Computed values

r2SCAN gives wurtzite-phase Al₀.₆₇Sc₀.₃₃N in which 2.08% of the anions are replaced by carbon and 2.08% by oxygen (stress-free, one quasi-random Al32Sc16CN46O cell) a longitudinal wave velocity along the c axis at constant electric displacement of 8.83 km/s.

PBEsol gives wurtzite AlN with Mg on 8.33% of the cation sites and Zr on 8.33% of the cation sites ((0001) film at +2% biaxial strain, one quasi-random Al40Mg4Zr4N48 cell) (remark: not checked against measurements) a longitudinal wave velocity along the c axis at constant electric displacement of 9.04 km/s.

r2SCAN+rVV10 predicts that wurtzite AlN with Ca on 8.33% of the cation sites and Hf on 8.33% of the cation sites ((0001) film at -3% biaxial strain, one quasi-random Al40Ca4Hf4N48 cell) (remark: not checked against measurements) has a longitudinal wave velocity along the c axis at constant electric displacement of 9.45 km/s.

r2SCAN gives AlN (wurtzite), Mg content 25% and Ta content 12.5% of cation sites ((0001) film at +3% biaxial strain, one quasi-random Al30Mg12Ta6N48 cell) (remark: not checked against measurements) a longitudinal wave velocity along the c axis at constant electric displacement of 7.30 km/s.

r2SCAN+rVV10 gives Ga₀.₇₅Sc₀.₂₅N (wurtzite), Lu content 4.17% of cation sites (stress-free, one quasi-random Ga34Sc12Lu2N48 cell) (remark: not checked against measurements) a longitudinal wave velocity along the c axis at constant electric displacement of 7.00 km/s.

PBEsol predicts that AlN (wurtzite), Zn content 8.33% and Si content 8.33% of cation sites ((0001) film at -3% biaxial strain, one quasi-random Al40Zn4Si4N48 cell) (remark: not checked against measurements) has a longitudinal wave velocity along the c axis at constant electric displacement of 11.02 km/s.

PBEsol predicts that GaN (wurtzite), La content 16.7% of cation sites ((0001) film at 0% biaxial strain, one quasi-random Ga40La8N48 cell) (remark: not checked against measurements) has a longitudinal wave velocity along the c axis at constant electric displacement of 6.65 km/s.

LDA predicts that wurtzite Al₀.₆₇Sc₀.₃₃N with Ti on 4.17% of the cation sites and C on 4.17% of the anion sites (stress-free, one quasi-random Al30Sc16Ti2C2N46 cell) has a longitudinal wave velocity along the c axis at constant electric displacement of 8.37 km/s.

HSE06 gives wurtzite AlN with Mg on 37.5% of the cation sites and Mo on 12.5% of the cation sites (stress-free, one quasi-random Al24Mg18Mo6N48 cell) (remark: an electronic state is unsure) a longitudinal wave velocity along the c axis at constant electric displacement of 7.49 km/s.

LDA predicts that Al₀.₆₇Sc₀.₃₃N (wurtzite), Ca content 4.17% and Ti content 4.17% of cation sites (stress-free, one quasi-random Al28Sc16Ti2Ca2N48 cell) has a longitudinal wave velocity along the c axis at constant electric displacement of 8.20 km/s.

LDA predicts that GaN (wurtzite), Er content 16.7% of cation sites (stress-free, one quasi-random Ga40Er8N48 cell) (remark: not checked against measurements) has a longitudinal wave velocity along the c axis at constant electric displacement of 6.63 km/s.

r2SCAN predicts that GaN (wurtzite), Li content 4.17% and Hf content 8.33% of cation sites (stress-free, one quasi-random Ga42Hf4Li2N48 cell) (remark: not checked against measurements) has a longitudinal wave velocity along the c axis at constant electric displacement of 7.30 km/s.